Ti3Nb3Si4 (Amm2), neutral Si vacancy (site 3 of 3), relative to the pure elements, supercell of 30 atoms
functional: mBEEF
remark: doubtful: it includes the strain energy of another functional's geometry
formation energy: 3.40 eV

Mg2Cd3Zn3S8 (Pm), neutral interstitial F, relative to the pure elements, supercell of 32 atoms
functional: DFT-PBEsol
formation energy: -2.26 eV

Co9Se8 (I4/mmm), neutral Co vacancy (7-fold site), 34-atom cell, Se-rich
functional: DFT-PBEsol
formation energy: -0.01 eV

InGaB2P4 (Amm2), neutral native Ga interstitial, relative to the pure elements, supercell of 32 atoms
functional: PET-MAD-S 1.6+D3(BJ) (machine-learned potential)
formation energy: 3.18 eV

Sc8P3S4 (C2/m), neutral Sc vacancy (next to 1 P and 4 S), relative to the pure elements, supercell of 30 atoms
functional: DFT-PBEsol
formation energy: 2.43 eV

MgCd2Te3 (Cm), neutral Te vacancy (site 5 of 6), relative to the pure elements, supercell of 36 atoms
functional: DFT-PBEsol
formation energy: 2.74 eV

Au3In4Sb2 (P3m1), neutral native In interstitial, relative to the pure elements, supercell of 36 atoms
functional: BEEF-vdW
remark: doubtful: it includes the strain energy of another functional's geometry
formation energy: 1.86 eV

Cu2MnSiS4 (Pmn21), neutral Si-on-Cu antisite, 32-atom cell, from the pure elements
functional: DFT-HSE06
remark: doubtful: it includes the strain energy of another functional's geometry
formation energy: 3.35 eV

Ba3SrMg4 (P4/mmm), neutral Ba vacancy (14-fold site), 32-atom cell, from the pure elements
functional: WC
remark: doubtful: it includes the strain energy of another functional's geometry
formation energy: 2.57 eV

BaPdBiSb (P2_1/m), neutral native Pd interstitial, relative to the pure elements, supercell of 32 atoms
functional: DFT-r2SCAN
remark: doubtful: it includes the strain energy of another functional's geometry
formation energy: -0.02 eV

Ti5B2Se (I4/mcm), neutral interstitial H, relative to the pure elements, supercell of 32 atoms
functional: PET-OMat-S (machine-learned potential)
formation energy: -1.01 eV

Cs2Hg3Se4 (C2/m), neutral Se-on-Hg antisite defect (next to 2 Se), relative to the pure elements, supercell of 36 atoms
functional: DFT-PBEsol
formation energy: 1.10 eV